Crystal  System  Functional  Remark  Transition-state Bader charge of the reacting aluminum atom [e]  Transition-state Bader charge of the reacting carbon atom [e]
low-cristobalite SiO2(101) carrying 4.9 single (Q³) SiOH groups per 100 Å²  reaction O-AlEt(OH)* + H2O → O-Al(OH)2* + C2H6 (co-reactant's ligand exchange; following O-H* + AlEt3 → O-AlEt2* + C2H6 and then O-AlEt2* + H2O → O-AlEt(OH)* + C2H6; the grafted Al is bonded to one O and one OH of the surface), 1.63 nm² supercell  r2SCAN+rVV10  charges from the smooth valence density  2.46  -0.65